1. 4H-silicon carbide (P6_3mc), Si-site Cd (CdSi), 4H polytype, charge +1, spin 3/2, on the hexagonal site of Si, about C3v symmetry, nucleus: Si with 4 C at 1.86 to 1.88 Å, 1.86 Å from the atom with the most spin, mean of 3 alike, the higher in isotropic coupling's size of 2 such: DD-PBE0 on HSE06 geometries spin-up minus spin-down electron count in the atom's Voronoi cell 0.008 electrons
2. baddeleyite-type hafnia, C-Nb pair (CO–NbHf), charge 0, spin 1/2, on the O site with 4 Hf at a mean 2.20 Å, about C1 symmetry, nucleus: Nb with 6 O at 1.95 to 2.30 Å and 1 C at 2.00 Å, part of the defect, 2.0 Å from the atom with the most spin: HSE06 (remark: this charge is never the stable one) spin-up minus spin-down electron count in the atom's Voronoi cell -0.014 electrons, atomic s spin population ρs (PAW sphere) -0.001 electrons, local p-channel spin population (PAW-sphere projection) -0.001 electrons, d-orbital spin population in the atom's PAW sphere -0.019 electrons
3. HfZrO4 (Pc), Al on Zr's site next to a vacancy of O, polar orthorhombic phase, Hf and Zr in alternate (001) planes, charge 0, spin 1/2, on the O site with 2 Hf and 2 Zr at a mean 2.19 Å, about C1 symmetry, nucleus: O with 2 Hf at 2.11 to 2.19 Å and 2 Zr at 2.19 to 2.36 Å, 4.11 Å from the atom with the most spin: r2SCAN on HSE06 geometries spin-up minus spin-down electron count in the atom's Voronoi cell 0.049 electrons
4. hexagonal La2O3 (P-3m1), Hf on La's site next to a vacancy of O, charge 0, spin 1/2, on the O site with 4 La at a mean 2.39 Å, about Cs symmetry, nucleus: La with 7 O at 2.36 to 2.69 Å, 3.9 Å from the atom with the most spin, mean of 2 alike: HSE06 (remark: this charge is never the stable one) spin-up minus spin-down electron count in the atom's Voronoi cell 0.005 electrons, d-orbital spin population in the atom's PAW sphere 0.003 electrons, f-projected spin magnetization within the atom's PAW sphere 0.001 electrons